Calculations on tetragonal SrNi2Ge2 (No. 139) (+3% uniaxial strain along [001], other dimensions held) with PBE yield a calculated bandgap energy of 0.0 eV. As measured, unstrained SrNi2Ge2 (ThCr2Si2 type, I4/mmm) has a band gap of 0 eV (a metal, no gap).
With LDA, we obtain for Zr2NbHfSi4 (Pm) an average volume per atom of 16 Å^3/atom.
Calculations on tetragonal BiAlO3 (No. 99) with HSE06@PBE yield a calculated bandgap energy of 3.0 eV.
Calculations on orthorhombic HfZr2GeO8 (No. 38) with r2SCAN yield a formation energy of -3.2 eV per atom.